{"formula": "amorphous In-Ga-Zn oxide (In:Ga:Zn = 1:3:6)", "case": "O atom (of those within 4 Å) whose 1s level changes most at an O vacancy holding one H (charge +1)", "xc": "LAK ΔSCF on r2SCAN geometries", "remark": "not checked against measurements; a learned potential made the glass; some sites include a lasting rearrangement of the glass", "O 1s binding energy shift scatter (1σ, 24 sites) [eV]": 0.41}
{"formula": "A-lanthanum sesquioxide", "case": "Y_{La}–Zr_{La} center, charge 0, spin 1/2, about Cs symmetry, nucleus: Zr with 5 O at 2.06 to 2.13 Å, part of the defect and with the most spin", "xc": "DD-PBE0 on HSE06 geometries", "remark": "this charge is never the stable one; the isotropic part is numerically unsure by about 3 MHz; the isotropic part lacks core polarization", "isotropic ⁹¹Zr HFCC [MHz]": 0.83}
{"formula": "vitreous Zr2Al2O7", "case": "one H2 molecule, at the migration bottleneck of one glass model, centred 1.78 Å from the nearest atom before gas insertion, tightest contact 1.82 Å from guest H to host O", "xc": "PBE0-D3(BJ) on r2SCAN+rVV10 geometries", "remark": "not checked against measurements; a learned potential made the glass; for the intact gas, which may also react with the glass; the gas only turns or shifts at the saddle", "activation energy for permeation, from the gas phase to the top of the easiest path through the glass [eV]": 2.14, "diffusion barrier (highest point on the lowest-barrier path through the glass, relative to the lowest-energy site) [eV]": 2.18}
{"formula": "ordered Hf0.5Zr0.5O2", "sg": "Pc", "case": "point defect Sb_{Hf}, total spin moment of 1 μB in the -4 charge state and 0 μB in the -5 charge state", "xc": "HISS", "remark": "one charge is never the lowest (negative U); the same atoms are lower as another defect; an unsure charge correction; the host also self-traps holes; such values missed their lab check", "E_em for hole capture at q = -5 (vertical, if radiative) [eV]": 4.15}
{"formula": "vitreous GeSe2", "case": "reaction Ge-Se + HF → Ge-F + H-Se of one molecule with one Ge-Se bond, at a typical Ge–Se–Ge linkage of 98°, breaking bond 2.37 Å, target Ge bonded to 4 Se, leaving Se to 2 Ge", "xc": "rev-vdW-DF2 on r2SCAN+rVV10 geometries", "remark": "not checked against measurements; a learned potential made the glass", "encounter complex energy relative to the infinitely separated molecule and glass [eV]": -0.39}
{"formula": "wurtzite ZnS containing 8.33 at.% cadmium relative to total cations", "case": "unstressed, one Zn44Cd4S48 SQS, uniform polarity inversion across the flat-layer hexagonal state", "xc": "HSE06 on r2SCAN+rVV10 geometries", "remark": "not checked against measurements", "polarization switching barrier [meV per formula unit]": 323.2}
{"formula": "amorphous gallium-zinc oxide (5:1 Ga:Zn)", "case": "O atom (bonded to 2 Ga and 1 Zn; 3.35 Å from the defect) at an O vacancy (charge +2; the missing O was bonded to 3 Ga; nearest metals Ga at 1.9 Å, Ga at 2.8 Å, Ga at 2.9 Å, Ga at 3.1 Å and Ga at 3.6 Å)", "xc": "HSE06 on r2SCAN geometries", "remark": "such values missed their lab check; a learned potential made the glass; includes a lasting rearrangement of the glass; the sign means little, as η is near 1", "oxygen-17 quadrupolar coupling C_Q [MHz]": -5.96}
{"formula": "θ-TaN(0001), with a full layer of NH in the places of the next N", "case": "reaction N-H* + Ta(NtBu)(NEtMe)3 → N-Ta(NtBu)(NEtMe)2* + HNEtMe (first ligand exchange), 0.89 nm² cell", "xc": "rev-vdW-DF2//r2SCAN+rVV10", "remark": "r2SCAN+rVV10 missed its lab check on barriers; a higher saddle may lie on the way; crowded by its periodic images; includes a rearrangement after desorption; its electronic state is in doubt", "overall energy barrier including desorption (largest rise from any state to a later one) [eV]": 1.31}